| Formula | Symmetry | Case | Theory | Result |
|---|---|---|---|---|
| HgMg3Te4 | Amm2 | -1% uniaxial strain along [001] | HSE06 | theoretical band gap 1.73 eV |
| VNb5N3 | Cm | - | PBEsol | bulk modulus 275 GPa |